Simulation summary

SnCaZn2Hf4O12 (Immm) by DFT-PBE (remark: doubtful: it includes the strain energy of another functional's geometry) → formation energy referenced to the Im-3 phases of SnZn3Hf4O12 and SnCa3Hf4O12 9.649 meV per atom